GGA-PBE run on rock-salt YS finished: density of states N(E) averaged over approximately E_F ± 0.4 eV = 0.473 states/eV per atom
GGA-PBEsol run on hexagonal TaSiC2 [P6_3mc], neutral Si antisite on the Ta site (Si_Ta), cell size N_atoms = 32 finished: density of states N(E) averaged over approximately E_F ± 0.4 eV = 0.322 states/eV per atom
GGA-PBEsol run on HfNbAlC [P-3m1], neutral Hf-on-Nb antisite, 32-atom cell finished: density of states N(E) averaged over approximately E_F ± 0.4 eV = 0.344 states/eV per atom
GGA-PBE run on trigonal NbMo3C2N2 [P3m1], substitutional P on the N site (P_N) (next to 3 Mo and 3 Nb), biaxial ε_∥ = +1.2% on (0001), doping level 1/8 finished: density of states N(E) averaged over approximately E_F ± 0.4 eV = 0.301 states/eV per atom
GGA-PBE run on B2 ScAg, substitutional Zr on the Sc site (Zr_Sc), site fraction 1/16 finished: density of states N(E) averaged over approximately E_F ± 0.4 eV = 1.043 states/eV per atom
GGA-PBEsol run on orthorhombic Ta2VMn3Sn2 [Amm2] finished: density of states N(E) averaged over approximately E_F ± 0.4 eV = 0.940 states/eV per atom, spin polarization near the Fermi level = -1.80 %, maximum site-projected spin moment = 1.882 μ_B, E_mix (ref. V3Mn3Sn2 and Ta3Mn3Sn2, both P-6m2) = 11.56 meV per atom
DFT-LDA run on orthorhombic PtNiSi2 [Pmn2_1], (100) facet, film thickness 3.5 Å (remark: doubtful) finished: density of states N(E) averaged over approximately E_F ± 0.4 eV = 0.613 states/eV per atom
GGA-PBE run on Ti2CN [I41/amd] finished: density of states N(E) averaged over approximately E_F ± 0.4 eV = 0.306 states/eV per atom
GGA-PBE run on orthorhombic HfTiSi4 [Amm2] finished: density of states N(E) averaged over approximately E_F ± 0.4 eV = 0.287 states/eV per atom
vdW-DF-cx run on SnCSi6 [R3m], neutral Sn vacancy, 32-atom cell finished: density of states N(E) averaged over approximately E_F ± 0.4 eV = 0.243 states/eV per atom
vdW-DF-cx run on trigonal Ga3NPAs [P3m1], substitutional S on the As site (S_As), site fraction 1/4 finished: density of states N(E) averaged over approximately E_F ± 0.4 eV = 0.084 states/eV per atom
WC run on kotulskite (PdTe) finished: density of states N(E) averaged over approximately E_F ± 0.4 eV = 0.504 states/eV per atom
GGA-PBEsol run on trigonal TiWN [P3m1], substitutional Mn on the W site (Mn_W), site fraction 1/9 finished: density of states N(E) averaged over approximately E_F ± 0.4 eV = 0.467 states/eV per atom, spin polarization near the Fermi level = 3.05 %, total spin magnetic moment of the cell = 1.607 μ_B, maximum site-projected spin moment = 1.708 μ_B
GGA-PBEsol run on CsBiRe2O8 [P-3m1] finished: density of states N(E) averaged over approximately E_F ± 0.4 eV = 0.468 states/eV per atom
GGA-PBE run on monoclinic Pt3PdGe2Si2 [Pm] finished: density of states N(E) averaged over approximately E_F ± 0.4 eV = 0.269 states/eV per atom
GGA-PBEsol run on CaF2-type NiSi2, substitutional Cu on the Ni site (Cu_Ni), 12.5% Cu-doped finished: density of states N(E) averaged over approximately E_F ± 0.4 eV = 0.304 states/eV per atom
GGA-PBE run on rhombohedral Ca2N [R-3m], substitutional C on the N site (C_N), 14.3% C-doped finished: density of states N(E) averaged over approximately E_F ± 0.4 eV = 0.352 states/eV per atom
GGA-PBE run on rhombohedral BaHfAl4 [R3m], +1% biaxial strain in the (111) plane finished: density of states N(E) averaged over approximately E_F ± 0.4 eV = 0.601 states/eV per atom
GGA-PBE run on orthorhombic WRuO4 [Cmmm], substitutional N on the O site (N_O) (next to 2 Ru and 1 W), biaxial ε_∥ = -2% on (010) ≡ {110}_tet, 6.25% N (remark: doubtful: the average over energy may be far from the value at the Fermi level itself, and can even change the other way) finished: density of states N(E) averaged over approximately E_F ± 0.4 eV = 0.444 states/eV per atom
GGA-PBE run on orthorhombic YBa2Cu3O7, substitutional Cl on the O site (Cl_O) (site 2 of 4), 14.3% Cl-doped (remark: doubtful) finished: density of states N(E) averaged over approximately E_F ± 0.4 eV = 0.396 states/eV per atom
GGA-PBEsol run on monoclinic HfTi2Nb2N5 [C2/m] finished: density of states N(E) averaged over approximately E_F ± 0.4 eV = 0.407 states/eV per atom
r²SCAN run on Ti3W3Al2C4 [P-3m1] finished: density of states N(E) averaged over approximately E_F ± 0.4 eV = 0.393 states/eV per atom
GGA-PBE run on rhombohedral BaHf3O6 [R3m] finished: density of states N(E) averaged over approximately E_F ± 0.4 eV = 0.431 states/eV per atom
r2SCAN+rVV10 run on monoclinic WMo3Se3Te5 [Pm] finished: density of states N(E) averaged over approximately E_F ± 0.4 eV = 0.276 states/eV per atom